DFT results

r2SCAN predicts that substitutional Pb on the Si site (Pb_Si) (site 3 of 4) in SnSi7Ge8 (P-4m2) (1/14 substitution) has a lattice constant a of 3.999 Å, a lattice constant c of 22.69 Å, a mean distance from the doped site to its 4 nearest neighbours of 2.640 Å and a change in volume per atom of 2.424 %.